clean (0001) surface of β-Si$_3$N$_4$, intact adsorbed GaEt3, adsorbate coverage of 0.67 per nm² by r2SCAN on r2SCAN+rVV10 geometries (remark: the surface is metastable, as it has a lower form; partly dissociated, with a bond stretched by over 18%; at best metastable, as a reacted form is lower) → shift of the vacuum level by the adsorbate (relative to the adsorbate-free surface) -1.14 eV
OH-terminated m-HfO$_2$(001) (7.6 bridging OH nm⁻²), intact adsorbed iPrOH, adsorbate coverage of 0.95 per nm² by r2SCAN on r2SCAN+rVV10 geometries → shift of the vacuum level by the adsorbate (relative to the adsorbate-free surface) -0.69 eV